First-principles data

[HSE06] V_O in a-In-Ga-Zn-O (In:Ga:Zn = 1:1:4), sample mean, EF at the conduction-band edge, referenced to ½O₂ (remark: a learned potential made the glass; not checked against measurements): ΔEf(min) + ΔEm(long-range) for charge state +2 = 3.79 eV
[rev-vdW-DF2] Al(acac)Cl2 adsorbed on Al/Sc-terminated Al3Sc(111), acac: acetylacetonate: longest C-C bond length in the adsorbate = 1.53 Å, longest C–O bond in the adsorbed species = 1.51 Å, longest Al–Cl bond in the adsorbed species = 2.26 Å
[LAK on r2SCAN geometries] a-In–Ga–Zn–O with cation ratio In:Ga:Zn = 1:1:2, O atom (bonded to 2 In and 2 Zn; 2.86 Å from the defect) at an O vacancy holding two H (charge 0; as two H on metals; the missing O was bonded to 1 In and 3 Zn; nearest metals Zn at 1.8 Å, In at 2.1 Å, Zn at 2.1 Å, Zn at 2.6 Å and Zn at 3.5 Å) (remark: such values missed their lab check; a learned potential made the glass): ¹⁷O quadrupolar coupling constant C_Q = -2.90 MHz
[r2SCAN+rVV10] m-phase HfO₂ (P21/c) containing lutetium at 6.25% and niobium at 6.25% of all cations, 0 GPa, Hf₂₈Lu₂Nb₂O₆₄ quasirandom supercell, single configuration: monoclinic cell angle = 99.2 degrees, unit-cell volume per cation site = 34.30 Å³